Calculated properties

ReSTe in R3m, sheet, 1 layer; PBE+D3(BJ); mean density of states in a window of roughly ±0.2 eV centred on EF 0.754 states/eV per atom
rock salt hafnium(III) nitride; GGA-PBEsol; mean density of states in a window of roughly ±0.2 eV centred on EF 0.313 states/eV per atom; mean magnitude of the group velocity on the Fermi surface 10.69 10⁵ m/s
trigonal ReSSe in P-3m1, No. 164, 2D sheet, 1-layer slab; DFT-LDA; mean density of states in a window of roughly ±0.2 eV centred on EF 0.543 states/eV per atom
tetragonal HfN3Ti2 in I4/mmm, No. 139, (110)-oriented surface, slab thickness = 8.7 Å; GGA-PBEsol; mean density of states in a window of roughly ±0.2 eV centred on EF 0.476 states/eV per atom
AcN in P63mc, (10-10) surface, 14.7 Å film; GGA-PBEsol; mean density of states in a window of roughly ±0.2 eV centred on EF 0.100 states/eV per atom
orthorhombic Fe2GaN3 in Imm2, No. 44, (010)-oriented surface, slab thickness = 18.9 Å; GGA-PBE (remark: doubtful); mean density of states in a window of roughly ±0.2 eV centred on EF 0.554 states/eV per atom
LaRh2B2C in I4/mmm; GGA-PBEsol; mean density of states in a window of roughly ±0.2 eV centred on EF 0.367 states/eV per atom
Fe2Si in P-3m1; GGA-PBE; mean density of states in a window of roughly ±0.2 eV centred on EF 0.578 states/eV per atom; spin polarization near EF 53.88 %; largest local spin magnetic moment μ_spin 2.560 Bohr magnetons